beta-K2SO4-type rubidium tetrachlorocobaltate(001), outermost layer Rb, subsurface 2 Cl
functional: r²SCAN+U+rVV10
tensile surface stress τ averaged over in-plane directions: 0.0 N/m

tetragonal PuIr2Si2(100) (P4/nmm, tetragonal), outermost layer PuIr2Si2, subsurface PuIr2Si2
functional: r²SCAN
tensile surface stress τ averaged over in-plane directions: 2.5 N/m

orthorhombic LaIrGe2(010) (Cmcm, orthorhombic), outermost layer Ge, subsurface La
functional: r²SCAN
tensile surface stress τ averaged over in-plane directions: 0.1 N/m

orthorhombic Ce2CrN3(001) (Immm, orthorhombic), outermost layer N, subsurface Ce
functional: r²SCAN
tensile surface stress τ averaged over in-plane directions: 4.6 N/m